{"compound": "aqueous-phase silicon–nitrogen bond scission by HF with H3O⁺ participation in silicon oxynitride modeled as the Si(OSiH3)2(OH)-NHSiH3 cluster", "system": "3 further explicit waters, etchant at 1 mol/L, its parts already together, associative path", "method": "ωB97M-V/SMD//B3LYP-D4", "remark": "this method missed its lab check; ωB97M-V's Si-N barriers are far below those from measured etch rates", "gas-phase ΔE_el part of the activation Gibbs energy at 25 °C [kJ/mol]": -119.7, "implicit solvation contribution to the free energy barrier at 25 °C [kJ/mol]": 72.7, "contribution of the zero-point energy change to the free energy of activation at 25 °C [kJ/mol]": 15.4, "thermal enthalpy contribution to the Gibbs free energy of activation at 25 °C [kJ/mol]": -1.1, "−TΔS contribution to ΔG‡ at 25 °C [kJ/mol]": 60.2}
{"compound": "aqueous cleavage of the Si-O bond of Si(CH3)(OH)2-OSiH3 (a cluster model of a low-k organosilicate) by water (helped by F⁻)", "system": "3 further explicit waters, etchant at 1 mol/L, associative path", "method": "ωB97M-V/SMD//B3LYP-D4", "remark": "this method missed its lab check; a lower path may exist", "gas-phase ΔE_el part of the activation Gibbs energy at 25 °C [kJ/mol]": -20.9, "implicit solvation contribution to the free energy barrier at 25 °C [kJ/mol]": 58.4, "contribution of the zero-point energy change to the free energy of activation at 25 °C [kJ/mol]": 7.3, "thermal enthalpy contribution to the Gibbs free energy of activation at 25 °C [kJ/mol]": -3.9, "−TΔS contribution to ΔG‡ at 25 °C [kJ/mol]": 60.8}
{"compound": "Si–C bond scission by water in the low-k SiOCH cluster model SiF3–CH3 under aqueous conditions", "system": "no further explicit waters, etchant at 1 mol/L, direct path with no adduct", "method": "ωB97M-V/SMD//B3LYP-D4", "remark": "this method missed its lab check", "gas-phase ΔE_el part of the activation Gibbs energy at 25 °C [kJ/mol]": 181.1, "implicit solvation contribution to the free energy barrier at 25 °C [kJ/mol]": -8.8, "contribution of the zero-point energy change to the free energy of activation at 25 °C [kJ/mol]": -3.9, "thermal enthalpy contribution to the Gibbs free energy of activation at 25 °C [kJ/mol]": -3.3, "−TΔS contribution to ΔG‡ at 25 °C [kJ/mol]": 29.1}
{"compound": "oxidation of the Si–Si bond in the silicon cluster model SiH2(OH)–SiH2OH by aqueous peracetic acid", "system": "3 further explicit waters, etchant at 1 mol/L, multistep oxidation", "method": "ωB97M-V/SMD//B3LYP-D4", "remark": "this method missed its lab check", "gas-phase ΔE_el part of the activation Gibbs energy at 25 °C [kJ/mol]": -1.6, "implicit solvation contribution to the free energy barrier at 25 °C [kJ/mol]": 7.3, "contribution of the zero-point energy change to the free energy of activation at 25 °C [kJ/mol]": 9.3, "thermal enthalpy contribution to the Gibbs free energy of activation at 25 °C [kJ/mol]": -5.2, "−TΔS contribution to ΔG‡ at 25 °C [kJ/mol]": 63.6}
{"compound": "aqueous cleavage of the Ge-N bond of Ge(OH)3-NHGeH3 (a cluster model of germanium oxynitride) by HF", "system": "3 further explicit waters, etchant at 1 mol/L, associative path", "method": "ωB97M-V/SMD//B3LYP-D4", "remark": "this method missed its lab check", "gas-phase ΔE_el part of the activation Gibbs energy at 25 °C [kJ/mol]": 73.5, "implicit solvation contribution to the free energy barrier at 25 °C [kJ/mol]": -23.5, "contribution of the zero-point energy change to the free energy of activation at 25 °C [kJ/mol]": -7.1, "thermal enthalpy contribution to the Gibbs free energy of activation at 25 °C [kJ/mol]": 0.2, "−TΔS contribution to ΔG‡ at 25 °C [kJ/mol]": -1.6}
{"compound": "aqueous-phase scission of the hafnium–oxygen bond in Hf(OH)3-OHf(OH)3 (a molecular model for HfO2) by the OH⁻ ion", "system": "3 further explicit waters, etchant at 1 mol/L, hydrolysis", "method": "ωB97M-V/SMD//B3LYP-D4", "remark": "this method missed its lab check; the metal has fewer neighbors than in many solids, so may react far more easily than its film; the metal may hold too few waters; ωB97M-V's barriers on metals are below measured ones; forms with a further bridge, which can be much lower, were left out", "gas-phase ΔE_el part of the activation Gibbs energy at 25 °C [kJ/mol]": 70.1, "implicit solvation contribution to the free energy barrier at 25 °C [kJ/mol]": -18.9, "contribution of the zero-point energy change to the free energy of activation at 25 °C [kJ/mol]": 2.6, "thermal enthalpy contribution to the Gibbs free energy of activation at 25 °C [kJ/mol]": -2.9, "−TΔS contribution to ΔG‡ at 25 °C [kJ/mol]": 4.6}
{"compound": "reaction Si(SiH3)(OH)F-SiH3 + H2O (Si-Si cleavage, aqueous, Si cluster model)", "system": "3 further explicit waters, in pure water, associative path", "method": "ωB97M-V/SMD//B3LYP-D4", "remark": "this method missed its lab check", "gas-phase ΔE_el part of the activation Gibbs energy at 25 °C [kJ/mol]": 104.7, "implicit solvation contribution to the free energy barrier at 25 °C [kJ/mol]": -68.1, "contribution of the zero-point energy change to the free energy of activation at 25 °C [kJ/mol]": -0.6, "thermal enthalpy contribution to the Gibbs free energy of activation at 25 °C [kJ/mol]": -2.4, "−TΔS contribution to ΔG‡ at 25 °C [kJ/mol]": 46.8}
{"compound": "Si–Br bond cleavage in SiH3-Br by OH⁻ in aqueous solution", "system": "3 further explicit waters, etchant at 1 mol/L, direct path with no adduct", "method": "ωB97M-V/SMD//B3LYP-D4", "remark": "this method missed its lab check; rough, as its top isn't a saddle", "gas-phase ΔE_el part of the activation Gibbs energy at 25 °C [kJ/mol]": -47.7, "implicit solvation contribution to the free energy barrier at 25 °C [kJ/mol]": 31.1, "contribution of the zero-point energy change to the free energy of activation at 25 °C [kJ/mol]": 5.5, "thermal enthalpy contribution to the Gibbs free energy of activation at 25 °C [kJ/mol]": 3.9, "−TΔS contribution to ΔG‡ at 25 °C [kJ/mol]": 37.1}